{"formula": "Al0.75Sc0.25N (wurtzite), Mg content 8.33% and Si content 8.33% of cation sites", "case": "0 GPa, one Al28Sc12Si4Mg4N48 quasirandom supercell, spatially uniform +P to −P switching through P6_3/mmc", "xc": "r2SCAN+rVV10", "volume per cation at the transition state [Å3]": 21.45, "c/a ratio at the saddle point": 1.286, "calculated band gap E_g (at the transition state) [eV]": 2.26}
{"formula": "H3PO4-mediated Ge–Si bond hydrolysis in Ge(SiH3)2(OH)–SiH3 (SiGe cluster model) in water", "case": "3 extra explicit H2O, [etchant] = 1 M, direct route, no adduct", "xc": "r2SCAN-D4/SMD//B3LYP-D4", "remark": "this method missed its lab check; the change with temperature is unreliable; ωB97M-V's barriers for Ge and SiGe are far above those from measured etch rates", "decadic logarithm of the Eyring–Polanyi rate per bond in s⁻¹ at 80 °C with etchant at 1 mol dm⁻³": -12.4, "decadic logarithm of the Eyring–Polanyi rate per bond in s⁻¹ at 160 °C with etchant at 1 mol dm⁻³": -9.6}
{"formula": "baddeleyite (zirconium oxide)", "case": "Sb-on-Zr substitution, total magnetic moment 0 μB for q = +1 and 1 μB for q = 0", "xc": "HSE06", "remark": "one charge is never the lowest (negative U); such barriers missed their lab check, and real ones can be far lower", "non-radiative electron-capture barrier by Marcus theory, starting from charge state +1 [eV]": 0.02}
{"formula": "AlN (aluminium nitride)", "case": "O-O pair (O_N–O_N), charge +1, spin 1/2, about Cs symmetry, nucleus: N with 4 Al at 1.88 to 1.89 Å, 1.88 Å from the atom with the most spin", "xc": "HSE06", "remark": "this charge is never the stable one", "p-orbital spin population in the atom's PAW sphere [electrons]": 0.023}
{"formula": "conversion of adsorbed N2O to adsorbed N2 plus adsorbed oxygen on Ru(0001) covered beforehand by 1.3 DMPD per nm²", "case": "1.59 nm² cell, dmpd: 2,4-dimethylpentadienyl", "xc": "RPBE//rev-vdW-DF2", "activation barrier relative to the adsorbed reactant [eV]": 0.14, "activation energy of the reverse reaction from the separately adsorbed products [eV]": 2.92, "transition-state energy relative to the gas-phase reactant [eV]": -0.27}
{"formula": "amorphous SiO2 with 4.1 OH per nm²", "case": "N atom (in C6H16N2Zr; bonded to 2 C and Zr; one of 2 alike) of the adsorbed product of the step O-H* + O-Zr(NEtMe)3* → (O)2Zr(NEtMe)2* + HNEtMe (earlier: Zr(NEtMe)4 binds at O-H and loses NEtMe as HNEtMe), coverage 0.69 per nm²", "xc": "r2SCAN+rVV10", "remark": "one small patch, and a learned potential made the glass; the surface is metastable, as it has a lower form; the product may have lower forms", "N-C bond length (min) [Å]": 1.44, "longest N-C bond distance [Å]": 1.46, "N–Zr bond length [Å]": 2.00, "z − z(top heavy atom of the adsorbate-free surface) [Å]": 2.0}
{"formula": "splitting of H2* into 2 H* on Si-terminated tetragonal WSi2(112) with Cl precoverage of 9.6 per nm²", "case": "in-plane cell area 1.24 nm²", "xc": "rev-vdW-DF2", "remark": "the barrier may be far too high, as the path may not begin at the reactant's lowest pose; the saddle has no imaginary mode on a rigid slab; the surface itself rearranges; counts from the reactant's rearranged layer; the search may have missed a lower arrangement of the layer; may include a further rebuilding of the surface; DFT didn't follow the whole path", "length of the breaking H-H bond at the TS [Å]": 0.77, "net charge on the adsorbate at the saddle point (Bader partitioning) [e]": -0.01, "zero-point energy contribution to the forward activation barrier [eV]": 0.07}
{"formula": "the reaction AlCl2I* → AlClI* + Cl* on Al/Cu-terminated η2-CuAl(001) (axes b < c < a)", "xc": "RPBE//rev-vdW-DF2", "remark": "the saddle is mainly another motion than the bond's breaking", "activation barrier relative to the adsorbed reactant [eV]": 0.43, "transition-state energy relative to the gas-phase reactant [eV]": -0.96}
{"formula": "β-trisilicon tetranitride", "case": "Si-C pair (Si_N–C_N), charge -1, spin 1/2, on the N site with 3 Si at a mean 1.73 Å and the N site with 3 Si at a mean 1.73 Å, about C1 symmetry, nucleus: Si with 1 C at 1.95 Å and 3 Si at 2.11 to 2.19 Å, part of the defect, 2.11 Å from the atom with the most spin", "xc": "r2SCAN on HSE06 geometries", "remark": "this charge is never the stable one", "N↑ − N↓ in the atom's Voronoi cell [electrons]": 0.170}
{"formula": "4H-carborundum", "sg": "P63mc", "case": "S-Ga pair (S_C–Ga_Si), 4H structure, net charge +1, Cs-symmetric geometry", "xc": "RPBE at r2SCAN's lattice", "interatomic distance d_S–Si from the defect S, averaged over 3 adjacent Si atoms [Å]": 2.158}
{"formula": "oxygen adatom on the Mo(321) surface precovered with 1.2 ethylbenzene per nm²", "case": "1.67 nm² cell, PhEt: ethylbenzene", "xc": "rev-vdW-DF2", "remark": "this method missed its lab check on clean surfaces; the clean surface's cell may differ in width", "change in adsorption energy relative to the clean surface (positive = weaker binding) [eV]": -0.09}
{"formula": "amorphous Ga-Zn mixed oxide with a molar Ga-to-Zn ratio of 1:1", "case": "Zn atom (bonded to 4 O; 3.30 Å from the defect) at an O vacancy holding one H (charge +1; as H on metal; the missing O was bonded to 2 Ga and 1 Zn; nearest metals Ga at 1.6 Å, Ga at 2.0 Å, Zn at 2.5 Å, Zn at 3.1 Å and Zn at 3.3 Å)", "xc": "r2SCAN", "remark": "such values missed their lab check; a learned potential made the glass", "electric quadrupole interaction constant C_Q(⁶⁷Zn) [MHz]": -29.6, "asymmetry η_Q of the quadrupole coupling tensor": 0.42}